r²SCAN gives BaZn2Ga3 [P6/mmm] a L* value of 84, a redness (a*) of 0.00, a CIELAB b* of -5 and a CIELAB chroma of 5. r²SCAN gives orthorhombic MgGeO<sub>3</sub> (magnesium metagermanate) [#51] an E above hull of 81 meV/atom, a crystal binding energy relative to isolated atoms of 5.09 eV/atom and a density of 4.20 g cm⁻³. When MgGeO3 (ilmenite, R-3) is measured, the density is 4.97 g/cm³. r2SCAN+SOC gives trigonal CsAgGeF<sub>6</sub> [#149] a spin-splitting energy ΔE (VB) of 4 meV and an energy separation of the spin-split conduction bands of 0.00 meV. r2SCAN+rVV10 gives orthorhombic Sb(SeH)Se [#62] a formation energy from the elements of -0.20 eV/atom.